Computed values

At the r²SCAN level, Pb4CdS3Se2 (#160) shows a formation energy of -0.67 eV/atom.
According to r²SCAN, Cd2GeSe4 (#121) has a hole mass (harmonic mean over directions) of 0.766 m_e, a shear modulus (Hill average) of 13.35 GPa, a Young's modulus (Hill average) of 34.91 GPa, an elastic constant C11 of 44.27 GPa and an elastic constant C12 of 18.01 GPa.
At the MACE-MPA-0 (machine-learned potential) level, PdCo2Sn4 (#12) (biaxially strained by +0.8% in the (100) plane) shows a volume of 19.1 Å³/atom.
According to rev-vdW-DF2, Ru2O2BrF3 (C2) has a computed band gap of 0.00 eV.